First-principles data

Calculations on hexagonal Li₂PtGa in P6₃/mmc with r2SCAN yield a magnetic moment of 0.00 μ_B/atom.